DFT results

* bare W(110), reaction Hf(NO3)4 → HfN4O12* (with its ring open) at a full inhibitor layer of acetic acid (bound by AcOH → C2H3O2* + ½ H2; 7.4 per nm²), 1.48 nm² cell: r²SCAN+rVV10 (remark: not checked against measurements; a higher saddle may lie on the way; an unconfirmed saddle; its electronic state is in doubt; other bonds change too; the inhibitors move aside, over an unknown barrier) transition-state energy (relative to the separated reactants) -1.08 eV
* clean (0001) facet of Ru, reaction Hf(NMe2)4 → C8H23HfN4* + H* (by C-H scission; Hf(NMe2)4 = tetrakis(dimethylamido)hafnium) at a full inhibitor layer of 3-hexyne (bound by hexyne → C6H9* + ½ H2; 3.2 per nm²), 1.57 nm² of surface per supercell: rev-vdW-DF2//r²SCAN+rVV10 (remark: not checked against measurements) transition-state energy (relative to the separated reactants) 1.26 eV, activation barrier (from the adsorbed state) 2.00 eV, shift of the transition-state energy by the inhibitor (inhibited less uninhibited surface, each at its best site) 4.09 eV
* amorphous SiO<sub>2</sub> surface bearing 4.1 OH groups per nm², reaction O-H* + AlMe2(OiPr) → O-AlMe(OiPr)* + CH4 (AlMe2(OiPr) = isopropoxodimethylaluminium) at a full inhibitor layer of acetic acid (bound by AcOH + OH* → C2H3O2* + H2O; 3.4 per nm²), less one molecule per cell,, 1.45 nm² of surface per supercell: rev-vdW-DF2//r²SCAN+rVV10 (remark: not checked against measurements; one patch of a glass that a learned potential made; the slab has a lower form) transition-state energy (relative to the separated reactants) -0.44 eV, activation barrier (from the adsorbed state) 0.81 eV, shift of the transition-state energy by the inhibitor (inhibited less uninhibited surface, each at its best site) 0.58 eV, reaction energy (from the separated reactants to the adsorbed products) -2.15 eV, reaction energy (from the separated reactants to the separated products) -2.38 eV
* pristine (100) surface of TiN, reaction Ru(EtCp)2 → C14H17Ru* + H* (by C-H scission, on the surface's metal atoms; Ru(EtCp)2 = bis(ethylcyclopentadienyl)ruthenium) at a full inhibitor layer of benzotriazole (bound by benzotriazole → C6H4N3* + ½ H2; 5.0 per nm²), less one molecule per cell,, 1.78 nm² of surface per supercell: r²SCAN+rVV10 (remark: not checked against measurements; from a constrained structure, not a true saddle) transition-state energy (relative to the separated reactants) 3.02 eV, activation barrier (from the adsorbed state) 3.70 eV, shift of the transition-state energy by the inhibitor (inhibited less uninhibited surface, each at its best site) 2.69 eV
* amorphous Si<sub>3</sub>N<sub>4</sub> surface with 4.3 NH<sub>2</sub> nm⁻² and 4.3 NH nm⁻², reaction [C4H8O]* + Ru(tmm)(CO)3 → [C4H8O]Ru(tmm)(CO)2* + CO (Ru(tmm)(CO)3 = tricarbonyl(trimethylenemethane)ruthenium) at a full inhibitor layer of butanal (bound by butanal → C4H8O*; 0.9 per nm²), 1.16 nm² of surface per supercell: optB88-vdW//r²SCAN+rVV10 (remark: not checked against measurements; a spectator ligand has slipped on or left its metal; its edge-sharing tetrahedra may be unusually reactive; one patch of a glass that a learned potential made; the slab has a lower form) transition-state energy (relative to the separated reactants) 1.94 eV, activation barrier (from the adsorbed state) 2.85 eV, reaction energy (from the separated reactants to the adsorbed products) 1.80 eV, reaction energy (from the separated reactants to the separated products) 1.81 eV
* Si<sub>32</sub>C<sub>16</sub>O<sub>48</sub>H<sub>32</sub> supercell representing OSG (SiCOH) with one CH<sub>2</sub> bridge per three oxygen bridges, reaction Si-C + H2 → Si-H + H-C of one molecule with one Si-C bond, lowest obtained in a survey of bonds of the same type: PBE0-D3(BJ) on r²SCAN+rVV10 geometries (remark: barely checked against measurements; the glass is a bond-switching model; probably about 0.2 eV too low, to judge by coupled cluster on molecules) transition-state energy (relative to the free gas and the empty glass) 2.59 eV
* amorphous Si-O-C network in which 9% of the atoms are C and none are H (model stoichiometry Si<sub>42</sub>C<sub>10</sub>O<sub>64</sub>), reaction Si-O + HCl → Si-Cl + H-O of one molecule with one Si-O bond, for one representative 1.63 Å Si–O bond, attacked Si coordinated by 4 O, leaving O by 2 Si, Si–O–Si angle 134°: rev-vdW-DF2 on r²SCAN+rVV10 geometries (remark: barely checked against measurements; the glass is a bond-switching model; probably about 0.2 eV too low, to judge by coupled cluster on molecules; the attacked bond doesn't fully break) transition-state energy (relative to the free gas and the empty glass) 1.69 eV, activation barrier (from the molecule's lowest state beside the bond) 0.67 eV
* non-crystalline Na<sub>2</sub>Si<sub>2</sub>O<sub>5</sub>, reaction Si-O + H2O → Si-OH + H-O of one molecule with one Si-O bond, at one 1.57 Å bond of the attacked SiO4 unit, selected for low transition-state energy, the leaving O bound to 1 Si and 3 Na at 119°, 119° and 120° from the bond: PBE0-D3(BJ) on r²SCAN+rVV10 geometries (remark: barely checked against measurements; a learned potential made the glass; other bonds change too; probably about 0.2 eV too low, to judge by coupled cluster on molecules; the search is unsure in glasses with a metal; the attacked bond doesn't fully break) transition-state energy (relative to the free gas and the empty glass) 0.08 eV
* amorphous Al<sub>2</sub>O<sub>3</sub> surface bearing 7.2 OH groups per nm², reaction C6H4N3* + H2 → benzotriazole + H* at a full inhibitor layer of benzotriazole (bound by benzotriazole + OH* → C6H4N3* + H2O; 3.6 per nm²), 1.11 nm² of surface per supercell: HSE06-D3(BJ)//r²SCAN+rVV10 (remark: r2SCAN+rVV10 missed its lab check on layers' densities and losses; one patch of a glass that a learned potential made; other bonds change too; the slab has a lower form) transition-state energy (relative to the separated reactants) 1.40 eV, reaction energy (from the separated reactants to the adsorbed products) 0.33 eV, reaction energy (from the separated reactants to the separated products) 1.78 eV, desorption energy of the gaseous product 1.45 eV
* non-crystalline HfAl<sub>2</sub>O<sub>5</sub>, reaction Hf-O + H2O → Hf-OH + H-O of one molecule with one Hf-O bond, attack at the Hf of one HfO7 unit, on a typical 2 Å bond whose leaving O is linked to 1 Al and 2 Hf at 103° and 121° to it: r²SCAN on r²SCAN+rVV10 geometries (remark: barely checked against measurements; a learned potential made the glass; other bonds change too; probably about 0.2 eV too low, to judge by coupled cluster on molecules; the search is unsure in glasses with a metal; the attacked bond doesn't fully break) transition-state energy (relative to the free gas and the empty glass) 1.41 eV, activation barrier (from the molecule's lowest state beside the bond) 1.08 eV
* amorphous HfO2 with 6.7 OH per nm², reaction [C2H3O2]* + Ru(tmm)(CO)3 → [C2H3O2]Ru(tmm)(CO)2* + CO (Ru(tmm)(CO)3 = tricarbonyl(trimethylenemethane)ruthenium) at a full inhibitor layer of acetic acid (bound by AcOH + OH* → C2H3O2* + H2O; 6.7 per nm²), less one molecule per cell,, 1.19 nm² cell: optB88-vdW//r²SCAN+rVV10 (remark: not checked against measurements; an unconfirmed saddle; one patch of a glass that a learned potential made) transition-state energy (relative to the separated reactants) 1.01 eV, activation barrier (from the adsorbed state) 1.71 eV
* clean (111) facet of Cu, reaction Mo(cht)(CO)3 → C10H7MoO3* + H* (by C-H scission; Mo(cht)(CO)3 = tricarbonyl(cycloheptatriene)molybdenum), 0.88 nm² of surface per supercell: r²SCAN+rVV10 (remark: this method missed its lab check on barriers; crowded by its periodic images) transition-state energy (relative to the separated reactants) -0.74 eV
* non-crystalline SiOₓ of composition x = 1.5 (Si<sub>44</sub>O<sub>66</sub> cell), reaction Si-O + H2O → Si-OH + H-O of one molecule with one Si-O bond, lowest obtained in a survey of bonds of the same type: r²SCAN+rVV10 (remark: barely checked against measurements; the glass is a bond-switching model; probably about 0.2 eV too low, to judge by coupled cluster on molecules) transition-state energy (relative to the free gas and the empty glass) 0.41 eV
* a-SiCN:H with 39 at.% H (modeled as Si<sub>36</sub>N<sub>22</sub>C<sub>28</sub>H<sub>54</sub>), reaction Si-N + NH3 → Si-NH2 + H-N of one molecule with one Si-N bond, lowest obtained in a survey of bonds of the same type: PBE0-D3(BJ) on r²SCAN+rVV10 geometries (remark: barely checked against measurements; the glass is a bond-switching model; probably about 0.2 eV too low, to judge by coupled cluster on molecules) transition-state energy (relative to the free gas and the empty glass) 0.70 eV
* amorphous TiO2 with 4.1 OH per nm², reaction [C4H9S]* + Ru(tmm)(CO)3 → [C4H9S]Ru(tmm)(CO)2* + CO (Ru(tmm)(CO)3 = tricarbonyl(trimethylenemethane)ruthenium) at a full inhibitor layer of butanethiol (bound by BuSH + OH* → C4H9S* + H2O; 2.7 per nm²), less one molecule per cell,, 1.46 nm² cell: ωB97M-V//r²SCAN+rVV10 (remark: not checked against measurements; from a constrained structure, not a true saddle; one patch of a glass that a learned potential made) transition-state energy (relative to the separated reactants) 0.39 eV, activation barrier (from the adsorbed state) 1.07 eV
* low-k organosilicate glass (SiCOH) with a 1:3 CH3:Si ratio (Si<sub>30</sub>C<sub>10</sub>O<sub>55</sub>H<sub>30</sub> supercell), reaction Si-CH3 + HF → Si-F + CH4 of one molecule with one Si-CH3 bond, at a typical Si–C linkage of 1.83 Å, target Si bonded to 3 O and 1 C, leaving C to 3 H and 1 Si, with Si–C–X angles of 110°, 111° and 112°: rev-vdW-DF2 on r²SCAN+rVV10 geometries (remark: barely checked against measurements; the glass is a bond-switching model; probably about 0.2 eV too low, to judge by coupled cluster on molecules) transition-state energy (relative to the free gas and the empty glass) 1.43 eV, activation barrier (from the molecule's lowest state beside the bond) 1.85 eV
* bare Mo(110), reaction GaMe3 → GaMe2* + Me* (GaMe3 = trimethylgallium) at a full inhibitor layer of butanethiol (bound by BuSH → C4H9S* + ½ H2; 5.9 per nm²), 1.54 nm² cell: rev-vdW-DF2//r²SCAN+rVV10 (remark: not checked against measurements; a higher saddle may lie on the way; the inhibitors move aside, over an unknown barrier; the top may be a constrained point on the way into the layer) transition-state energy (relative to the separated reactants) 2.13 eV
* amorphous Si:H at 10 at.% H concentration (cell composition H<sub>12</sub>Si<sub>108</sub>), reaction Si-H + H2 → Si-H + H2 of one molecule with one Si-H bond, at a 1.5 Å bond chosen as representative, where the Si under attack has one H neighbor at 1.50 Å and three Si at 2.38, 2.39 and 2.41 Å, and the leaving H is bound to 1 Si: r²SCAN on r²SCAN+rVV10 geometries (remark: barely checked against measurements; a learned potential made the glass; other bonds change too; some cells of the glass have a lower form; probably about 0.2 eV too low, to judge by coupled cluster on molecules) transition-state energy (relative to the free gas and the empty glass) 2.57 eV